{"formula": "BaLaAlO4", "sg": "P2_12_12_1", "xc": "r²SCAN", "distance to the next valence band [eV]": 0.00}